Simulation summary

Na4Au2O (P4/nmm), spin-orbit: if heavy; Ziman's formula (on r2SCAN's electron-phonon coupling, with PBEsol's spin-orbit correction); relative increase in electron-phonon resistivity with temperature at room temperature in r²SCAN (spin-orbit correction included, if any) 0.349 % per K
ZnAl3GeN5 (P2_1); r2SCAN, of the electrons alone, at long wavelengths; optical anisotropy Δn 0.041; optical index n 2.164
MgRhBi (P2_1/c); r2SCAN+rVV10; E_form -0.31 eV per atom
Y2Sc2Zr2BeB11 (P-6m2), spin-orbit: if heavy; r2SCAN with the coupling to phonons; electronic heat capacity coefficient calculated with r2SCAN, after any correction for spin-orbit interaction 16.35 mJ/(mol K²)
Ni2TiO4 (Fd-3m), temperature: 300; r2SCAN+U+rVV10 (remark: without scattering by spins); maximum directional κL at room temperature from the r2SCAN+U phonon Boltzmann transport equation 25.59 W m⁻¹ K⁻¹; orientation-averaged κph at room temperature with all elements monoisotopic (Boltzmann transport, r2SCAN with a Hubbard U correction) 26.12 W m⁻¹ K⁻¹; κph,a (300 K, r2SCAN+U BTE) 25.59 W m⁻¹ K⁻¹; κ_lat,b (300 K, BTE, r²SCAN+U) 25.59 W m⁻¹ K⁻¹; κL along c at room temperature (r2SCAN+U, phonon BTE) 25.59 W m⁻¹ K⁻¹
ScVIr2Sb2 (I-42d); r2SCAN; bulk modulus 161 GPa
CsMoF4 (P2_1/c), temperature: 300; Boltzmann equation in r2SCAN; mean relative phonon linewidth at room temperature (r2SCAN) 4.4 %; proportion of the phonon thermal conductivity due to interband tunnelling at room temperature in r2SCAN 39 %
HgIn4P5 (I-4); r2SCAN+rVV10; cell volume per atom 25.3 Å³ per atom
Ti3Nb4WC8 (I4/mmm); r2SCAN; calculated bandgap 0.00 eV
LiMg2Be8AlN8 (P312); r2SCAN with the gap of HSE06, with independent particles; largest principal value of the long-wavelength refractive index n∞ 2.11; Wemple–DiDomenico oscillator energy 10.6 eV
MgSn2S4 (Fd-3m); r2SCAN+rVV10; ρ_calc 3.96 g/cm³; decomposition energy (negative if stable) 157 meV per atom; atomisation energy per atom 3.71 eV per atom; density of states at the Fermi energy 0.61 per eV per atom
CdZnO2 (P3m1); HSE06; calculated bandgap 1.25 eV
GeWO5 (P-1); r2SCANh, of the electrons alone, at long wavelengths; optical anisotropy Δn 0.098; optical index n 2.151
Bi4Ta9Nb3S24 (P-62m), temperature: 300; r2SCAN; phonon thermal conductivity κph in the direction where it is highest, from the Boltzmann equation with r2SCAN at room temperature 9.45 W m⁻¹ K⁻¹; average lattice thermal conductivity κL at room temperature without isotope scattering (Boltzmann transport equation, r2SCAN) 6.99 W m⁻¹ K⁻¹; Γ_4ph/Γ_total of heat-carrying phonons at room temperature (r2SCAN, BTE) 10.1 %; Λ at κ_cum/κL = 0.5 (r2SCAN phonon BTE, 300 K) 44.1 nm; BTE-calculated LTC along the a axis at room temperature using r2SCAN 9.45 W m⁻¹ K⁻¹; lattice thermal conductivity along the b axis at room temperature (BTE, r2SCAN) 9.45 W m⁻¹ K⁻¹
Mn3Fe (Pmmm); r2SCAN+DMFT at 600 K with a fixed double counting; daylight transmittance of a 10 nm film of the metal from dynamical mean-field theory 18 %; band gap in the paramagnetic state (DMFT optics) 0.0 eV; conductivity spectral weight from 0 to 0.5 eV in DMFT, normalised to its band-theory value 51 %; absorption coefficient at a wavelength of 5000 nm from dynamical mean-field theory 31.6 per μm; reflectance at a wavelength of 5000 nm from dynamical mean-field theory 85 %; DMFT solar absorptance of a flat surface 31 %
Pd2Te3 (P6_3/mmc); rev-vdW-DF2; ρ_calc 8.43 g/cm³; decomposition energy (negative if stable) 10 meV per atom; density of states at the Fermi energy 0.56 per eV per atom
Re3ON (P-3m1); r2SCAN; cell volume per atom 11.8 Å³ per atom
K (P63/mmc), (001) surface; r2SCAN; specific surface energy 0.12 J/m2 [observed: K (Im-3m): mean surface energy 0.12 J/m²]
Re2B (I4/mcm); a learned potential, on a structure that the potential relaxed and DFT didn't; MLIP-relaxed volume (no DFT relaxation) 11.46 Å³ per atom; E_f (MLIP energy and geometry, not DFT-relaxed) -0.150 eV per atom; MLIP energy above competing phases (MLIP-relaxed structure, no DFT relaxation) 80 meV per atom
Tl2Hg4AlBr3Cl6 (P-1); HSEsol; calculated Eg^dir 3.78 eV; bandgap calculated with spin–orbit coupling (SOC) 3.47 eV; ρ_calc 5.22 g/cm³; decomposition energy (negative if stable) 27 meV per atom
zinc tin diphosphide (Pmc2_1); r2SCAN+rVV10; cell volume per atom 22.4 Å³ per atom
NiPtRh2O6 (R3); r2SCAN+U; cell volume per atom 10.6 Å³ per atom
AuBS2 (I-42d), (211) slab; r2SCAN; specific surface energy 0.13 J/m2
Mg4RhPt6As6 (Im-3m), spin-orbit: if heavy; Eliashberg theory (on r2SCAN's linear response, with PBEsol's spin-orbit correction); ξ0 (clean limit, r2SCAN + any SOC correction) 76 nm; relative width of the superconducting gap distribution on the Fermi surface in r2SCAN, with any spin-orbit coupling correction 23 %; λ⟨ω²⟩ (r2SCAN, with any SOC correction) 109 meV²